At the r2SCAN meta-GGA level, a Zn atom (neighbours O at 1.87, 2.10, 2.21 and 2.30 Å; H at 1.67 Å; nearest metal Zn at 2.62 Å; 1.67 Å from the defect) at interstitial H (charge -1; as H on metal; nearest metals Zn at 1.7 Å, Zn at 1.7 Å, Zn at 2.4 Å, Zn at 2.5 Å and Zn at 3.0 Å) in amorphous InGaZnO4 (cooled at 270 K/ps) (remark: not checked against measurements; a learned potential made the glass; usually not the lowest form at this charge; without the cell's charged background, about 0.2 eV higher per unit of positive charge; with the core hole its sign may differ) shows an initial-state Zn 1s core-level binding energy shift relative to the Zn average in the defect-free film of 0.20 eV and an initial-state ΔBE(Zn 1s) vs. the same atom without the defect of -0.02 eV.
At the HSE06 on r2SCAN geometries level, a Zn atom (neighbours O at 1.94, 1.97, 2.01 and 2.07 Å; nearest metal Ga at 2.94 Å; 2.45 Å from the defect) at interstitial H (charge 0; as H on metal; nearest metals Zn at 1.7 Å, Zn at 2.4 Å, Ga at 2.6 Å, Zn at 2.9 Å and Ga at 3.0 Å) in amorphous oxide of Ga and Zn in the atomic ratio 1:1 (remark: a learned potential made the glass; this form is never the stable one in HSE06) shows an atomic s spin population ρ$_s$ in the PAW sphere of -0.002 electrons, a l = 1 projected spin population in the atom's PAW augmentation sphere of -0.001 electrons and a net spin of d character in the atom's projector augmented-wave sphere of 0.007 electrons.
According to HSE06 ΔSCF on r2SCAN+rVV10 geometries, a C atom (in C6H18HfN3; bonded to 3 H and N; one of 6 alike) of the adsorbed product of the step N-H* + HfCp(NMe2)3 → N-Hf(NMe2)3* + CpH on β-Si$_3$N$_4$ (0001) facet functionalized with NH$_2$ at 6.0/nm² and NH at 6.0/nm² (coverage 0.67 per nm²) (remark: its lab check passed, but had no case like this; the product may have lower forms) has a C 1s BE (vs. E$_{vac}$ of the adsorbate-free surface, one-point calibration to experiment) of 289.23 eV.
At the ωB97M-V//ωB97X-D3(BJ) level, the breakup of the free negative ion IrOF$_4$⁻ into IrF$_4$⁻ and O fragments (remark: not checked against measurements) shows a 0 K dissociation energy of 2.76 eV.
According to scalar-relativistic CCSD(T), an isolated neutral H–Pb atom pair (lowest electronic state found, head-on collision, by centre-of-mass energy) (remark: not checked against measurements; lacks spin-orbit coupling, which matters here) has a distance of closest approach at 1 eV of 1.277 Å, a distance of closest approach at 3 eV of 1.190 Å, a distance of closest approach at 10 eV of 1.017 Å, a distance of closest approach at 30 eV of 0.804 Å and a distance of closest approach at 100 eV of 0.567 Å.
At the RPBE//rev-vdW-DF2 level, HCO adsorbed at the (011) face of IrSi with Si termination (axis convention b < a < c) (remark: the same calculation in rev-vdW-DF2 missed its lab check) shows an energy of formation from CH$_4$(g), H$_2$O(g) and H$_2$(g) of 1.57 eV.
At the rev-vdW-DF2 level, CH2NC adsorbed on Si-terminated MnP-type RhSi(011) (axes b < a < c) shows a q$_{Bader}$(ads) of -0.79 e, a ΔWF on adsorption, 1.58 nm² per adsorbate of -0.10 eV and a highest harmonic vibrational frequency of the adsorbate of 3002 1/cm.
At the r2SCAN ΔSCF on r2SCAN+rVV10 geometries level, a C atom (bonded to 3 H and N; one of 8 alike) of intact adsorbed Hf(NMe2)4 on adsorbate-free W(110) (coverage 0.88 per nm²) (remark: not checked against measurements; at best metastable, as a reacted form is lower) shows an initial-state contribution to ΔE$_B$(C 1s), referred to the vacuum level by adding the adsorbate-free slab's work function, relative to the C site with one N and 3 H neighbors in Hf[N(CH3)2]4(g) of 1.87 eV.
At the PBE0-D3(BJ) level, the gas-phase reaction WF5(hmds) → WF5 + hmds (hmds: bis(trimethylsilyl)amido) shows a W-L bond length in the reactant (L = leaving ligand, bound through N) of 1.900 Å, a total Mayer-Wiberg bond order to the leaving ligand of 1.19, a compliance-based force constant of the bond that breaks of 414 N/m, a q$_{Bader}$(leaving ligand) in the reactant of -0.21 e and an electronic dissociation energy to frozen fragments of 510 kJ/mol.
At the HSE06 ΔSCF on r2SCAN geometries level, an In atom (neighbours O at 2.06, 2.11, 2.27 and 2.46 Å; H at 1.70 Å; nearest metal Ga at 3.28 Å; 1.7 Å from the defect) at an O vacancy holding one H (charge -1; as H on metal; the missing O was bonded to 3 In and 1 Ga; nearest metals Ga at 1.6 Å, In at 2.2 Å, In at 2.4 Å, In at 2.5 Å and Ga at 3.4 Å) in In-Ga-Zn oxide (amorphous, 2:1:2 metal atomic ratio) (remark: not checked against measurements; a learned potential made the glass; it may ionize in a larger cell; metals trap two of the electrons, and in HSE06 such forms are almost never as stable as charge +1; includes a lasting rearrangement of the glass; without the cell's charged background, about 0.2 eV higher per unit of positive charge) shows a ΔBE(In 3d) relative to the In mean in the defect-free film of -0.28 eV.
According to r2SCAN meta-GGA, a silicon dangling bond back-bonded to three carbon atoms near the interface of SiO$_2$ with the (11-20) face of 4H-SiC (0.8 Å into the 4H-SiC from interface 2, total charge +1, reaction: Si-H + H on an anion → bare Si + H2) (remark: one path at one site in one model; the H2 is bound to the site; only H's modes are counted; the same calculation in HSE06 missed its lab check) has a ZPE correction to the forward barrier (H) of -0.117 eV, a change in forward barrier height due to zero-point energy, deuterated of -0.083 eV, a ZPVE correction to the reverse reaction barrier with H of -0.016 eV, a ΔZPE‡_rev (D) of -0.011 eV, a zero-point energy contribution to ΔE of reaction, with hydrogen of -0.101 eV and a reaction ZPE change, products minus reactants, with D of -0.072 eV.
According to r2SCAN+rVV10//rev-vdW-DF2, the reaction Rh(EtCp)(chd)(g) + 13 (CH3)2NNH2(g) → Rh(s) + 13 CH3NCH2(g) + 13 HCN(g) + 43/2 H2(g) (chd: 1,3-cyclohexadiene) (remark: this method missed its lab check, putting depositions too far uphill) has an electronic energy of reaction of 27.82 eV, a Gibbs free energy of reaction at 200 °C and 1 bar partial pressure of each gas of -1.88 eV, a Gibbs free energy of reaction at 300 °C and 1 bar partial pressure of each gas of -6.75 eV and a Gibbs free energy of reaction at 400 °C and 1 bar partial pressure of each gas of -11.70 eV.
According to r2SCAN ΔSCF on HSE06 geometries, an Al atom (bonded to 4 O at 1.74 to 1.77 Å; 5.4 Å into the amorphous Al2O3 from the interface) in a stack of a-Al$_2$O$_3$-coated a-SiO$_2$ (remark: atoms' shifts narrowly missed their lab check; one small model of the interface; the frozen core made Al's shifts 12% off in test molecules) has an Al 2p chemical shift from the average binding energy in the bulk-like region of the amorphous Al$_2$O$_3$ of -0.62 eV.
According to PBEsol on HSE06 geometries, Fe substituting for Ti in anatase titanium dioxide (charge -1, spin 5/2, about D2d symmetry, nucleus: Ti with 6 O at 1.87 to 1.99 Å, 3.75 Å from the atom with the most spin, mean of 4 alike) (remark: not checked against measurements) has a ⁴⁷Ti QCC of -12.5 MHz.
At the HSE06 hybrid DFT level, oxygen vacancy in amorphous In–Ga–O (In:Ga = 1:1) (180-atom sample no. 6, Fermi level at the conduction band minimum, against ½O2) (remark: a learned potential made the glass; not checked against measurements) shows an E$_f$ + E$_m$ (lowest formation energy, long-range migration barrier), q = +2 of 3.42 eV.
At the transition-state theory on rev-vdW-DF2//r2SCAN+rVV10 level, the reaction O-[C4H12NSi]* + Hf(OtBu)4 → O-Hf(OtBu)3* + [C4H12NSi]OtBu (Hf(OtBu)4 = tetrakis(tert-butoxo)hafnium) at a full inhibitor layer of bis(dimethylamino)dimethylsilane (bound by SiMe2(NMe2)2 + H* → SiC4H12N* + C2H7N; 2.1 per nm²), less one molecule per cell, on amorphous SiO$_2$ with 4.1 OH/nm² (1.45 nm² cell, gas at 10 Pa) (remark: not checked against measurements; crowded by its periodic images; from a constrained structure, not a true saddle; one patch of a glass that a learned potential made; the reference layer relaxed to a lower form; the slab has a lower form; with estimated vibrations) shows a log10 of the forward rate constant from the adsorbed state (s⁻¹) at 250 °C of -7.9.
According to r2SCAN+rVV10, a C atom (bonded to 3 C and N) of intact adsorbed tBuNH2 on CoSi$_2$(111) without adsorbates, its outer trilayer consisting of one Co plane between two Si planes (coverage 0.91 per nm²) has a smallest bonded C–C distance of 1.52 Å, a longest C-C bond distance of 1.53 Å, a C–N bond length of 1.52 Å and a height along the surface normal, measured from the adsorbate-free slab's topmost heavy atom of 3.1 Å.
According to r2SCAN+rVV10//rev-vdW-DF2, PF on CsCl-structured RuSi(110), mixed Ru/Si termination (remark: the same calculation in rev-vdW-DF2 missed its lab check) has an energy of formation from HF(g), PH$_3$(g) and H$_2$(g) of -1.22 eV.
According to CCSD(T)//ωB97X-D3(BJ), gaseous SiMe2I2 (name: diiododimethylsilane) (remark: not checked against measurements) has an ionisation energy (vertical) of 9.21 eV, an ionization energy (adiabatic, cation rearranged) of 8.89 eV, an adiabatic electron affinity (AEA) of 0.75 eV and a first VDE of the corresponding monoanion of 2.11 eV.
According to rev-vdW-DF2//r2SCAN+rVV10, the reaction Ru* + 2 Hhfac(g) → Ru(hfac)2(g) + H2(g) at the added Ru atom (originally bonded to 3 Ru) on adatom on Ru(0001) (1.57 nm² cell) (remark: not checked against measurements; its electronic state is in doubt) has an overall reaction energy, normalised to the number of atoms removed of 0.58 eV.
According to r2SCAN + Boltzmann transport with a constant relaxation time, CsCl-type RhZn (r2SCAN structure) (remark: this method missed its lab check on Hall coefficients for a constant mean free path) has an ordinary low-field Hall coefficient R$_H$ at 295 K (negative for electrons) of 1.44 ×10⁻¹⁰ m³/C.
At the DFT (PBEsol) level, a free-standing 1.78 nm thick (0001) film of Co (P63/mmc) (9 atomic layers) (remark: not checked against measurements) shows a per-atom excess energy E$_{exc}$ vs. bulk (0 K) of 0.183 eV/atom and a surface excess energy based on nominal area at 0 K of 2.53 J/m2.
According to r2SCAN+rVV10, Cu_5/Si(100)-(2×1) with each dimer capped by one NH$_2$ and one H, all NH$_2$ groups lying along one side of the row (lowest form found, unreacted with the surface) (remark: this method missed its lab check; an atom lies within the surface; may include a change of the surface itself; includes the cost of raising sunken adatoms to the surface; rests on an intact structure that is metastable against reacting with the surface) has an energy gain per atom on clustering of isolated adatoms (positive if clustering is favourable) of 0.70 eV and a detachment energy of one atom to an isolated adatom of 1.04 eV.
According to PBEsol on r2SCAN geometries, an additional tungsten atom in the amorphous Ru$_{50}$Zr$_{50}$ matrix (relaxed from the largest voids, mean over sites) (remark: not checked against measurements; a learned potential made the glass; other atoms move most in some hops) has a solution energy at the saddle point of the lowest-barrier hop, relative to bulk W of 2.31 eV.